Task: estimate the PET-MAD-S 1.6+D3(BJ) (machine-learned potential) result for InAl4N5 [R-3m].
Answer: elastic constant C44 152.7 GPa, VRH Poisson's ratio 0.221, polycrystalline longitudinal elastic wave velocity vl 9.434 km s⁻¹, transverse sound velocity vt of the polycrystalline aggregate 5.649 km s⁻¹ and ΘD (elastic) 894.1 K